First-principles data

the gas-phase dissociation WMe6 → WMe5 + CH3 by CCSD(T)//ωB97X-D3(BJ) (remark: not checked against measurements) => ΔE_diss(0 K) 1.57 eV
Br-substituted cubic ZnS (F-43m) ([Br] = 4.0×10²⁰ cm⁻³, 1.56% of S sites), neutral dopants on a regular lattice, r2SCAN cell of the dopant-free crystal, SOC off by TASK on r²SCAN geometries (remark: not checked against measurements) => computed band gap E_g of the undoped host 3.822 eV
Nb2O5 in non-crystalline form, one triplet O2 molecule, at one cell's bottleneck, in a ring of 7 Nb and 7 O atoms, centred 2.05 Å from the nearest atom of the undisturbed glass, closest contact O to O 2.31 Å, at the transition state by r²SCAN+rVV10 (remark: a learned potential made the glass; bonds of the glass change; the search can miss sites where the gas takes an electron or reacts) => net Bader charge on the molecule -0.06 e, ratio of the molecule's spin magnetic moment to its gas-phase value 0.95, intramolecular bond distance 1.220 Å, Δr_max of the host atoms 0.42 Å, strain energy of the glass network 0.61 eV
crystalline InGaZnO4 (R3m) at a substitutional S doping level of 1.4×10²¹/cm³ (O-site fraction 2.78%), separate Ga and Zn layers, neutral dopants (periodic supercell), site neighbored by 1 Ga and 3 Zn, pristine r2SCAN lattice, site symmetry C_s, spin-orbit coupling excluded by TASK on r²SCAN geometries (remark: not checked against measurements; another form is close in energy, and other methods may prefer it) => mean energy of the S p level in the valence band relative to the VBM -0.38 eV, bottom of the S p level in the valence band (above the valence band edge) -0.50 eV, top of the S p-like level in the VB relative to the VBM -0.21 eV, occupation of the S p level in the valence band 100 %, share on S of the S p level in the valence band 26 %
HfO2 in its antipolar Pbca polymorph with 6.25% of the cation sites occupied by Y, 1.56% O vacancies for compensation and a layered dopant arrangement filling adjacent cation planes in turn normal to the polar phase's c direction, variable-cell relaxation to zero stress, Hf30Y2O63 supercell by PBEsol (remark: not checked against measurements) => energy difference from the polar Pca2_1 phase, E − E(Pca2_1) -15.6 meV per formula unit
adsorbate-free Rh (111) facet, O atom (bonded to N) of intact adsorbed Co(CO)3(NO), 1.01 nm⁻² coverage by r²SCAN+rVV10 (remark: at best metastable, as a reacted form is lower) => bond length d(O-N) 1.14 Å, height along the surface normal, measured from the adsorbate-free slab's topmost heavy atom 5.0 Å
α-quartz GeO2 in P3121, aluminum–aluminum complex (Al_Ge–Al_Ge), charge -1, spin 1/2, about C1 symmetry, nucleus: Ge with 4 O at 1.70 to 1.75 Å, 4.35 Å from the atom with the most spin by r²SCAN on HSE06 geometries => ⁷³Ge quadrupolar coupling constant 26.9 MHz, spin density integrated over the atom's Voronoi cell 0.000 electrons
interstitial Co in amorphous SrTiO3, midgap Fermi level by DD-PBE0 on r²SCAN geometries (remark: not checked against measurements; a learned potential made the glass) => most stable charge state 2 e
aqueous [Sr(C6H5O2)(H2O)7]⁺, square antiprismatic, singlet, ligand bound by 1 phenolic O, protonated at phenolic O; ligand, in any protonation state: catecholate by ωB97M-V/SMD//B3LYP-D4 with no outer waters => WBI(Sr–O), ligand phenolic group 0.06, smallest Wiberg bond order among the Sr–OH2 bonds 0.04, Sr–H₂O Wiberg bond order (highest value) 0.05
monoclinic HfO2 in P21/c, Sr on Hf's site next to interstitial Li, charge -1, atom: Sr with 7 O at 2.28 to 2.51 Å, part of the defect by PBEsol ΔSCF on r²SCAN geometries (remark: such values missed their lab check, which had only other elements) => Sr 3d BE shift referenced to the strontium-on-hafnium defect with charge -2 0.30 eV
otherwise H-covered Si(001)-2×1 with rebonded SB steps, reaction Br* + H* → HBr(g) (recombinative desorption) at the two atoms of the upper terrace's last dimer (Si-Br and Si-H), 4.73 nm² cell by HSE06-D3(BJ)//r²SCAN+rVV10 with a CCSD(T) cluster correction (remark: r2SCAN+rVV10 missed its lab check on barriers; a structure isn't fully relaxed; no saddle was found) => activation energy barrier (E_a) 2.92 eV
gas-phase PtHCl(CO)2···BH3 adduct formed prior to ligand exchange to PtH2(CO)2 and BH2Cl, in the singlet electronic state by PW6B95-D3(BJ)//ωB97X-D3(BJ) (remark: not checked against measurements) => enthalpy relative to the separated reactants at 298 K -50.5 kJ/mol
BaF2 in Fm-3m, CaF2 prototype, tensile axis ∥ [110], all other σ_ij = 0 by r2SCAN => stored elastic energy at 1% elongation 0.4 meV/atom, stored elastic energy at 2.5% elongation 2.6 meV/atom, stored elastic energy at 5% elongation 10.0 meV/atom, stored elastic energy at 7.5% elongation 21.9 meV/atom, stored elastic energy at 10% elongation 37.7 meV/atom, stored elastic energy at 12.5% elongation 56.8 meV/atom
amorphous Ga-Zn oxide (Ga:Zn = 2:1), Ga atom (bonded to 4 O; to 5 O without the defect; 3.90 Å from the defect) at interstitial H (charge -1; as a hydroxyl; nearest metals Ga at 2.4 Å, Ga at 2.4 Å, Ga at 2.7 Å, Zn at 2.8 Å and Ga at 3.1 Å) by r2SCAN (remark: not checked against measurements; a learned potential made the glass; metals trap two of the electrons; includes a lasting rearrangement of the glass; without the cell's charged background, about 0.2 eV higher per unit of positive charge; with the core hole its sign may differ) => Ga 1s binding energy shift in the initial-state approximation, relative to the Ga mean in the pristine film -0.05 eV, initial-state contribution to the Ga 1s binding energy shift, referenced to the same atom with no defect present -0.10 eV
C2H5 on the Ru(0001) surface at a 2,4-dimethylpentadienyl precoverage of 1.3 nm⁻², 1.59 nm² cell, dmpd: 2,4-dimethylpentadienyl by RPBE//rev-vdW-DF2 (remark: the same calculation in rev-vdW-DF2 missed its lab check on clean surfaces; the clean surface's cell may differ in width) => E_ads − E_ads(clean surface), positive if weaker 0.22 eV
h-BN in P63/mmc, Si on B's site next to Si on B's site, at the measured lattice, charge +1, spin 1/2, about C1 symmetry, nucleus: N with 2 B at 1.43 to 1.44 Å and 1 Si at 1.70 Å, 1.7 Å from the atom with the most spin by r²SCAN on HSE06 geometries => ¹⁴N NQCC -1.26 MHz, spin density integrated over the atom's Voronoi cell 0.057 electrons
reaction Pt(CH3)3(Cp)* → Pt(CH2)(CH3)2(Cp)* + H* on Si-terminated PtSi(011) (axes b < a < c) precovered with 15.8 Si per nm², surface cell area 1.58 nm² by harmonic transition-state theory on RPBE//rev-vdW-DF2 (remark: the search may have missed a lower arrangement of the layer; may be too fast, as any rise to the separated fragments isn't counted; the reactant is unbound in this method, so this means little) => log10(k_f/s⁻¹) at 200 °C -4.8, log10(k_f/s⁻¹) at 300 °C -1.8, log10(k_f/s⁻¹) at 400 °C 0.4
the reaction SiH3N(CH3)2* → SiH2N(CH3)2* + H* on Si-terminated C54-TiSi2(111) precovered with 13.2 F per nm², 1.36 nm² cell by RPBE//rev-vdW-DF2 (remark: the surface itself rearranges; the layer rearranges into a lower form than its reference; it may split as it lands; the layer has a lower arrangement that the search missed; the barrier may be too high, as the path starts above the reactants' lowest state; counts from the reactant's rearranged layer; the top may be too high, as its layer is in a higher form than the reactant's; the search may have missed a lower arrangement of the layer; may include a further rebuilding of the surface; the layer is metastable) => intrinsic activation energy of the surface step, from the adsorbed reactant 1.21 eV
C in Fd-3m, Ge on C's site next to a vacancy of C, charge +1, spin 1/2, about C2h symmetry, nucleus: Ge with 6 C at 2.02 to 2.04 Å, part of the defect, 2.02 Å from the atom with the most spin by HSE06 (remark: the isotropic part lacks core polarization) => smallest-magnitude principal value of the ⁷³Ge hyperfine tensor 59.7 MHz, ⁷³Ge hyperfine principal value A_2 (ordered by magnitude) 62.4 MHz, germanium-73 hyperfine interaction along the principal axis of strongest coupling 63.4 MHz
corundum (Al2O3), mercury substitutional on aluminum, charge +1, spin 1, about C3 symmetry, nucleus: Hg with 6 O at 2.06 to 2.17 Å, part of the defect and with the most spin by DD-PBE0 on HSE06 geometries (remark: the isotropic part lacks core polarization) => isotropic ¹⁹⁹Hg hyperfine coupling a -1755 MHz, anisotropic ¹⁹⁹Hg hyperfine constant b (A∥ = a + 2b) -11.8 MHz
(001)-oriented monoclinic ZrO2 after surface hydroxylation (7.5 × 10¹⁴ OH/cm² in bridging sites), C atom (in C4H13HfN2O; bonded to 3 H and N; one of 4 alike) of the adsorbed product of the step O-Hf(NMe2)3* + H2O → O-Hf(NMe2)2(OH)* + HNMe2 (earlier: Hf(NMe2)4 binds at O-H and loses NMe2 as HNMe2), 0.93 nm⁻² coverage by PBEsol ΔSCF on r²SCAN+rVV10 geometries (remark: its lab check passed, but had no case like this; the product may have lower forms) => C 1s core-level binding energy (CLBE, from the surface's pre-adsorption vacuum level, aligned to one measured peak) 290.42 eV
SiH3Cl* → SiH2Cl* + H* on the Si-terminated Mo3Si(110) surface with 3.7 N(CH3)2/nm² preadsorbed, surface cell area 1.35 nm² by harmonic transition-state theory on RPBE//rev-vdW-DF2 (remark: an adsorbed state may be short-lived; the layer rearranges into a higher form than its reference, and a lower one may exist; the search may have missed a lower arrangement of the layer) => log10(k_f/s⁻¹) at 200 °C 8.6, log10(k_f/s⁻¹) at 300 °C 9.4, log10(k_f/s⁻¹) at 400 °C 10.0
2-atom Zn nucleus on a Cu(100) substrate, energetically preferred flat adsorption geometry by r²SCAN+rVV10 => minimum Zn–Zn distance within the cluster 2.59 Å, shortest distance to a surface Cu atom 2.43 Å, cluster charge by Bader (QTAIM) partitioning 0.26 e, net spin magnetization of the cluster by Hirshfeld partitioning 0.0 μ_B, metal–support adhesion energy of the whole cluster, with the free cluster held in its adsorbed shape (positive if bound) 3.60 eV
gaseous Ga(C8H7F3NO2)3 (C8H7F3NO2 has SMILES Cc1nc(C=C([O-])C(F)(F)F)oc1C), from the crystal with space group Pbca, 8 formula units per primitive cell, hypothetical packing copied from the Al analogue by rev-vdW-DF2 => permanent dipole moment 9.10 D, average Ga-O bond distance 1.981 Å, average Ga-N bond distance 2.074 Å
gas-phase dissociative electron attachment e⁻ + Hf(iPr)(NMe2)3 → Hf(iPr)(NMe2)2⁻ + NMe2 by B2GP-PLYP-D3(BJ)//ωB97X-D3(BJ) (remark: not checked against measurements) => thermochemical reaction threshold ΔE(0 K) 4.12 eV
Ga DB backed by three N atoms near the interface of SiO2 with the polar faces of Al0.25Ga0.75N, 0.6 Å into the Al0.25Ga0.75N from interface 1, the metal face, (0001), of Al0.25Ga0.75N against SiO2, total charge 0, reaction: among the atoms of Ga-Cl + H2O, a step that breaks Al-Cl and forms Al-O by HSE06 (remark: one path at one site in one model; a more direct path may be much lower; not checked against measurements) => E_TS − [E(neutral passivated site) + E(H2O, gas)] 0.53 eV
an O vacancy with added S near the interface of amorphous La2O3 on amorphous SiO2, 1.8 Å into the amorphous La2O3 from interface 1 by r2SCAN (remark: one site in one model; a metastable level in HSE06; the glass itself may hold the carrier; the defect moves or rebonds away from this site; includes a wider rearrangement of the stack; its depth differs with its charge; the same calculation in HSE06 missed its lab check) => (+1/0) charge transition level above the a-La2O3 VBM 0.76 eV
CaF2 in Fm-3m, Se on F's site by r²SCAN with HSE06 band edges (remark: a charge may not be stable; the host's gap may be too narrow; this method missed its lab check) => trap level E_t − E_v (2+/+) 2.94 eV, trap depth E_c − E_t (2+/+) 6.50 eV
an O vacancy with added NH near the interface of amorphous SiO2 on amorphous InGaZnO4, 2.2 Å into the amorphous InGaZnO4 from interface 1 by r2SCAN (remark: one site in one model; a metastable level in HSE06; the glass itself may hold the carrier; the passivant doesn't stay bonded at the defect; the defect moves or rebonds away from this site; includes a wider rearrangement of the stack; the same calculation in HSE06 missed its lab check) => (+3/+2) charge transition level above the a-InGaZnO4 VBM 0.72 eV
Pd2Si in P-62m, Be migration by the vacancy mechanism, on Pd's site, paired with a vacancy of Pd by PBEsol on r²SCAN geometries (remark: the same calculation in r2SCAN missed its lab check; the whole cell distorts, so it may depend on the cell's size) => activation energy for diffusion with a frozen-in vacancy concentration 0.92 eV
MgO, vanadium substitutional on magnesium, charge +2, spin 1/2, about D4h symmetry, nucleus: O with 6 Mg at 2.06 to 2.12 Å, 4.68 Å from the atom with the most spin, mean of 8 alike by PBEsol on HSE06 geometries => isotropic ¹⁷O hyperfine constant A_iso -0.38 MHz, anisotropic ¹⁷O hyperfine coupling constant b (A∥ = a + 2b) -0.22 MHz, electric quadrupole interaction constant eQV_zz/h of O-17 -0.18 MHz, spin density integrated over the atom's Voronoi cell 0.001 electrons
NiSi2 in Fm-3m, vacancy-mediated migration of zinc, substitutional on the Si site, paired with V_Si by r2SCAN => q_Bader(Zn) at the transition state 0.38 e, transition-state zinc magnetic moment 0 μ_B, defect relaxation volume in the saddle-point configuration -7.1 Å³, d_min(Zn-Ni) at the TS 2.42 Å, d_min(Zn-Si) at the TS 2.62 Å